When the point defect Va$_{Fe}^{0}$ in FePSe [No. 14] (48 atoms per supercell) is calculated with DFT (r2SCAN), the average outward relaxation of the first-neighbor shell around the defect is 0.098 Å and the max. displacement of host atoms is 0.319 Å.
When the point defect Va$_{W}^{0}$ (site 1 of 2) in CoRu$_{5}$W$_{2}$ [No. 38] (32 atoms per supercell) is calculated with DFT (r2SCAN), the average outward relaxation of the first-neighbor shell around the defect is -0.034 Å and the max. displacement of host atoms is 0.092 Å.
We ran DFT (r2SCAN) on the point defect Va$_{Zn}^{0}$ (site 3 of 6) in MgSe$_{7}$Zn$_{6}$ [No. 160] (42 atoms per supercell) and found that its average outward relaxation of the first-neighbor shell around the defect is -0.073 Å and its max. displacement of host atoms is 0.101 Å.
When the point defect Va$_{Co}^{0}$ (site 4 of 7) in Co$_{13}$Ni$_{3}$ [No. 38] (32 atoms per supercell) is calculated with DFT (r2SCAN), the average outward relaxation of the first-neighbor shell around the defect is -0.033 Å and the max. displacement of host atoms is 0.050 Å.
We ran DFT (r2SCAN) on a neutral La-on-Rh antisite in LaRhAl5 [P4/mmm] (28-atom cell) (remark: doubtful: a label or description may not fit the structure that was computed) and found that its average outward relaxation of the first-neighbor shell around the defect is 0.056 Å.
We ran hybrid DFT (HSE06) on the point defect Va$_{Se}^{0}$ (site 3 of 4) in GeSe$_{8}$Si$_{2}$Sn [No. 5] (48 atoms per supercell) and found that its average outward relaxation of the first-neighbor shell around the defect is -0.350 Å and its max. displacement of host atoms is 0.649 Å.
When the point defect Va$_{Ag}^{0}$ (site 3 of 4) in Ag$_{4}$AuGa [No. 38] (36 atoms per supercell) is calculated with DFT (r2SCAN), the average outward relaxation of the first-neighbor shell around the defect is -0.060 Å and the max. displacement of host atoms is 0.216 Å.
When the point defect Se$_{Te}^{0}$ in PtSe$_{3}$TeTi [No. 156] (24 atoms per supercell) is calculated with r2SCAN+D3(BJ), the average outward relaxation of the first-neighbor shell around the defect is -0.032 Å and the max. displacement of host atoms is 0.100 Å.
We ran DFT (r2SCAN) on the point defect Va$_{Na}^{0}$ in H$_{6}$LuNaRu [No. 216] (36 atoms per supercell) and found that its average outward relaxation of the first-neighbor shell around the defect is 0.025 Å and its max. displacement of host atoms is 0.026 Å.
When the point defect Cu$_{Zn}^{0}$ in Cu$_{2}$Mg$_{3}$P$_{4}$Zn$_{2}$ [No. 164] (33 atoms per supercell) is calculated with DFT (r2SCAN), the average outward relaxation of the first-neighbor shell around the defect is -0.037 Å and the max. displacement of host atoms is 0.648 Å.
When a neutral Ta vacancy (site 2 of 2) in Ta2MoAlN2 [P4/nmm] (48-atom cell) is calculated with DFT (r2SCAN), the average outward relaxation of the first-neighbor shell around the defect is 0.073 Å and the max. displacement of host atoms is 0.310 Å.
When the point defect Ru$_{Co}^{0}$ in BCo$_{2}$RuZr [No. 123] (30 atoms per supercell) is calculated with DFT (r2SCAN), the average outward relaxation of the first-neighbor shell around the defect is 0.094 Å and the max. displacement of host atoms is 0.094 Å.
When the point defect Va$_{Al}^{0}$ (next to 2 Ag and 10 Cu) in Ag$_{2}$Al$_{3}$Cu$_{7}$ [No. 44] (36 atoms per supercell) is calculated with DFT (r2SCAN), the average outward relaxation of the first-neighbor shell around the defect is -0.038 Å and the max. displacement of host atoms is 0.276 Å.
We ran DFT (r2SCAN) on a neutral Au vacancy in BaInAuGe2 [I4mm] (25-atom cell) and found that its average outward relaxation of the first-neighbor shell around the defect is -0.113 Å and its max. displacement of host atoms is 0.161 Å.
When the point defect Va$_{Ti}^{0}$ (site 2 of 3) in Ni$_{2}$P$_{3}$Ti$_{4}$ [No. 38] (36 atoms per supercell) is calculated with DFT (r2SCAN), the average outward relaxation of the first-neighbor shell around the defect is -0.040 Å and the max. displacement of host atoms is 0.074 Å.
When the point defect In$_{Al}^{0}$ (site 2 of 2) in ordered In$_{0.25}$Al$_{0.75}$Sb [No. 121] (32 atoms per supercell) is calculated with DFT (r2SCAN), the average outward relaxation of the first-neighbor shell around the defect is 0.120 Å and the max. displacement of host atoms is 0.120 Å.
We ran DFT (r2SCAN) on the point defect As$_{P}^{0}$ in ordered InP$_{0.25}$As$_{0.75}$ [No. 31] (32 atoms per supercell) and found that its average outward relaxation of the first-neighbor shell around the defect is 0.059 Å and its max. displacement of host atoms is 0.069 Å.
When a neutral Ga vacancy in Y5Ga2Sn [Fmmm] (32-atom cell) is calculated with DFT (r2SCAN), the average outward relaxation of the first-neighbor shell around the defect is 0.015 Å and the max. displacement of host atoms is 0.169 Å.
When a neutral N vacancy in ZnGeN2 [I-42d] (32-atom cell) is calculated with DFT (PBEsol), the average outward relaxation of the first-neighbor shell around the defect is -0.033 Å and the max. displacement of host atoms is 0.122 Å.
We ran DFT (r2SCAN) on neutral antisite In on the Ga sublattice in tetragonal ordered In₀.₅Ga₀.₂₅Al₀.₂₅Sb [P4̄m2] (calculated in a cell of 32 atoms) and found that its average outward relaxation of the first-neighbor shell around the defect is 0.124 Å and its max. displacement of host atoms is 0.126 Å.
When a neutral Ni-on-Ga antisite in Ni5GaBi [P4/mmm] (28-atom cell) is calculated with DFT (r2SCAN), the average outward relaxation of the first-neighbor shell around the defect is -0.034 Å and the max. displacement of host atoms is 0.046 Å.
We ran DFT (r2SCAN) on a neutral Si-on-Sn antisite (site 5 of 6) in Sn6GeSi5 [Pm] (24-atom cell) and found that its average outward relaxation of the first-neighbor shell around the defect is -0.149 Å and its max. displacement of host atoms is 0.158 Å.
We ran DFT (r2SCAN) on the point defect Sb$_{Sn}^{0}$ (next to 11 Ag and 1 Cu) in Ag$_{11}$CuSbSn$_{3}$ [No. 25] (32 atoms per supercell) and found that its average outward relaxation of the first-neighbor shell around the defect is 0.022 Å and its max. displacement of host atoms is 0.043 Å.
We ran DFT (r2SCAN) on the point defect Va$_{Se}^{0}$ (site 1 of 2) in As$_{2}$Sc$_{6}$Se$_{3}$Si [No. 12] (36 atoms per supercell) and found that its average outward relaxation of the first-neighbor shell around the defect is 0.024 Å and its max. displacement of host atoms is 0.035 Å.